Calculated properties

Compound	Symmetry	System	Functional	Remark	Result
amorphous ZnSnO3	-	reaction Zn-O + H2 → Zn-H + H-O of one molecule with one Zn-O bond, at one 1.99 Å bond picked as typical, with the attacked Zn bonded to 4 O, and the leaving O to 4 Zn at angles of 90°, 109° and 113° to the bond	r2SCAN+rVV10	a learned potential made the glass; reducing the cations instead may be far more favourable; a higher saddle may lie on the way	computed gap of the cell at Γ (at the transition state) 1.18 eV
Cu2Al3	P-3m1	free-standing 1.14 nm thick (10-10) film, 10 atomic layers, both faces Al-terminated, 300 K, current along [0001]	PBEsol on rescaled r2SCAN geometries	not checked against measurements	ballistic conductance per width 5.06 G₀/nm; ballistic conductance per cross-sectional area 0.345 ×10¹⁵ S/m²; ratio to the bulk's ballistic conductance per area 0.603; ratio to the bulk's conductivity (at the same constant relaxation time) 0.339
TaC	Fm-3m, cubic	in tension along [111], other stresses relaxed	r2SCAN	-	stiffness of the softest long-wavelength acoustic wave (at 10% tensile strain) 133.8 GPa
AlN	-	Ca_Al–Zn_Al, charge 0, spin 1, about C1 symmetry, nucleus: Al with 4 N at 1.86 to 1.89 Å, 3.99 Å from the atom with the most spin	PBEsol on HSE06 geometries	-	quadrupole coupling eQVzz/h of ²⁷Al -3.36 MHz; net spin on the atom (in its Voronoi cell) 0.002 electrons
α-Al2O3	-	C_O–Mg_Al, in its lowest form at each charge	HSE06	the supercell may bias an open shell's anisotropy; not checked against measurements	lowest principal value of the elastic dipole (positive if it expands the crystal) (charge 0) 8.0 eV; middle principal value of the elastic dipole (positive if it expands the crystal) (charge 0) 14.1 eV; highest principal value of the elastic dipole (positive if it expands the crystal) (charge 0) 24.0 eV
thermal ALD of HfSi on Si-terminated HfSi(210) (axes b < c < a) from HfCp2Cl2, then SiH3Cl	-	doses: 10 Pa for 2 s then 100 Pa for 10 s, with 5 s purges	a mean-field microkinetic model on r2SCAN+rVV10//rev-vdW-DF2 (worse than guessing on published processes)	this model missed its lab check; the model has no sink for the precursor's carbon, so any that stays limits growth; no growth of HfSi, with solid SiC favoured; that may be false, as this functional puts deposition too far uphill	net Hf growth per cycle (100 °C) 0.00 atoms/nm²; net Si growth per cycle (100 °C) 0.00 atoms/nm²; net Hf growth per cycle (200 °C) 0.00 atoms/nm²; net Si growth per cycle (200 °C) 0.00 atoms/nm²; net Hf growth per cycle (300 °C) 0.00 atoms/nm²; net Si growth per cycle (300 °C) 0.00 atoms/nm²
W(C6H6)2 adsorbed on Si-terminated tetragonal WSi2(112)	-	-	r2SCAN+rVV10//rev-vdW-DF2	the same calculation in rev-vdW-DF2 missed its lab check on binding energies	harmonic free energy of adsorption at 10 Pa (200 °C) 0.02 eV; harmonic free energy of adsorption at 10 Pa (300 °C) 0.29 eV
SiH3CH3(ads) → SiH2CH3(ads) + H(ads) on C54 TiSi2(111) (Si termination, CH3CH(CH3)O precoverage 4.4 nm⁻²)	-	1.36 nm² cell	RPBE//rev-vdW-DF2	the layer has a lower arrangement that the search missed; the saddle has no imaginary mode on a rigid slab; the surface itself rearranges; counts from the reactant's rearranged layer; the top may be too high, as its layer is in a higher form than the reactant's; the search may have missed a lower arrangement of the layer; a reactant or product has no intact minimum; it binds differently on the clean surface; the clean surface's value is doubtful	energy of the transition state less that on the clean surface, both relative to the gas 1.95 eV